Calculated properties

monoclinic gallium sesquioxide, substitutional rhenium impurity at the gallium site, Ga site surrounded by 6 O atoms averaging 2.00 Å away, m_tot(q = +3) = 1 μB, m_tot(q = +2) = 2 μB / DD-r2SCAN (remark: such values missed their lab check) / vertical emission energy if radiative (electron capture at charge +3): 2.90 eV / vertical photoionization energy (electron release from charge +2): 5.05 eV